Calculated properties

[PET-OMAD-S (machine-learned potential)] GaNaAs (C2/m, #12): volume = 23.0 Å³ per atom
[WC] Zn2SrCs2S4 (C2/m, #12): calculated band gap = 2.48 eV
[PET-OMat-S (machine-learned potential)] Co6Zr2B (Fm-3m, #225), neutral vacancy on the boron sublattice (V_B), 36-atom supercell, referenced to the pure elements: formation energy = 2.25 eV
[WC] AlIrV6 (Pm-3, #200): density of states within about 0.4 eV of the Fermi level = 1.005 states/eV per atom
[r²SCAN] TaNb3As2P2 (C2), Se substituting for P, 25% Se: density of states within about 0.4 eV of the Fermi level = 0.298 states/eV per atom
[HSE] NiCo4 (Immm, #71) (remark: doubtful: it includes the strain energy of another functional's geometry): formation energy = -0.10 eV per atom
[DFT-LDA] V2Mo2S7Se (P3m1, #156): density of states within about 0.4 eV of the Fermi level = 0.329 states/eV per atom, spin polarisation near the Fermi level = -11.20 %, largest spin moment on one atom = 0.781 μB
[DFT-LDA] VCr4Te8 (P-3m1, #164), tellurium-site bismuth (Bi_Te) (3-fold site), 1 of 16 replaced (remark: doubtful: it includes the strain energy of another functional's geometry): substitution energy = 1.26 eV
[HISS] (001) KHSeO3 surface (P-1, #2), d_slab = 11.7 Å: electron affinity = 0.48 eV
[PBEsol+DMFT] CrCo4 (I4/m), (001) surface, 3.4 Å film (remark: doubtful: the cells may differ in a second way, such as a distortion that only some of them made, so their differences needn't come from the stated change): largest lasting moment of a d shell in the paramagnet = 4.524 μB, largest instantaneous moment of a d shell = 4.584 μB
[HISS] (010) Sr2GeO4 surface (Fddd, #70), d_slab = 13.0 Å: calculated smallest direct gap = 4.945 eV
[HSE] AuCuCs2I6 (I4/mmm, #139), neutral cesium self-interstitial (Cs_i), 30-atom supercell: calculated widest gap near the Fermi level = 1.736 eV, calculated gap between filled and empty levels = 0.000 eV
[optB88-vdW] Ta2CrB2 (P4/mbm), Ga substituting for B, 1 in 12 (remark: doubtful: it includes the strain energy of another functional's geometry): substitution energy = 3.07 eV
[GGA-PBEsol] Zn5YMg7 (Cm, #8), neutral vacancy on the magnesium sublattice (V_Mg) (next to 6 Mg, 2 Y and 4 Zn), 26-atom supercell, referenced to the pure elements: formation energy = 0.72 eV
[r²SCAN] Pt2BaP2 (I4/mmm, #139), neutral phosphorus-on-platinum antisite (P_Pt), 25-atom supercell: density of states within about 0.4 eV of the Fermi level = 0.336 states/eV per atom
[HSE] (010) Ni2Ti3Zr2 surface (C2/m, #12), d_slab = 9.7 Å: density of states within about 0.2 eV of the Fermi level = 0.654 states/eV per atom
[HSE] Al4N3P (Pm, #6), phosphorus-site arsenic (As_P), 1 of 4 replaced: lattice constant a = 5.296 Å, lattice constant b = 3.282 Å, lattice constant c = 5.766 Å, mean distance from the doped site to its 4 nearest neighbours = 2.300 Å, change in volume per atom = 0.742 %
[PET-OMat-S (machine-learned potential)] KCsSb3 (Fmmm, #69), neutral antimony self-interstitial (Sb_i), 30-atom supercell, referenced to the pure elements: formation energy = 0.69 eV
[HSE] SrZn3Ga2 (P6/mmm), neutral O interstitial, 36-atom cell: density of states within about 0.4 eV of the Fermi level = 0.265 states/eV per atom
[vdW-DF] Cs3As (P63cm, #185), neutral vacancy on the cesium sublattice (V_Cs) (next to 4 As and 8 Cs), 24-atom cell, Cs-rich growth conditions (remark: doubtful: it includes the strain energy of another functional's geometry): formation energy = 0.78 eV
[SCAN+rVV10] SnInAg5 (P4/mmm, #123): density of states within about 0.4 eV of the Fermi level = 0.363 states/eV per atom
[HISS] (11-20) AlZnPS surface (R3m, #160), d_slab = 5.7 Å (remark: doubtful: it includes the strain energy of another functional's geometry): surface energy = 0.86 J/m²
[r2SCAN-L] Al2InNi3, (110)-oriented slab, slab thickness of about 8 Å, indexed in the ordered cell, Al atoms nearest the surface replaced with Ga: density of states within about 0.2 eV of the Fermi level = 0.519 states/eV per atom
[r²SCAN] Ru5V4Zr (P4/mmm, #123): volume = 14.2 Å³ per atom
[r²SCAN] CdLiKO2 (C2/m, #12) (remark: doubtful): hole mass (harmonic mean over directions) = 2.308 m_e
[rVV10] SnPbSe2 (R3m, #160): volume = 30.3 Å³ per atom
[r²SCAN] D022 Al3Nb, aluminum-site copper (Cu_Al) (site 2 of 2), 1 of 27 replaced: density of states within about 0.4 eV of the Fermi level = 0.245 states/eV per atom
[r²SCAN] Ti2Hf3C3N2 (R3m), neutral C vacancy (site 3 of 3), 40-atom cell: mean outward shift of the defect site's first shell of neighbours = 0.081 Å, largest shift of a host atom = 0.122 Å
[HSE] BiAgBa (P-6m2, #187), bismuth-site arsenic (As_Bi), with 25% arsenic: density of states within about 0.4 eV of the Fermi level = 0.053 states/eV per atom
[PET-OMat-S (machine-learned potential)] Y7Ni2TeSe (Imm2): formation energy = -0.75 eV per atom
[HSE] Sn2Cd2P3Sb (C2, #5) (remark: doubtful: it includes the strain energy of another functional's geometry): formation energy = -0.11 eV per atom
[r2SCAN+SOC] AuPd2Sc5 (I4/mcm, #140), neutral palladium-on-scandium antisite (Pd_Sc) (12-fold site), 32-atom supercell: density of states within about 0.4 eV of the Fermi level = 0.954 states/eV per atom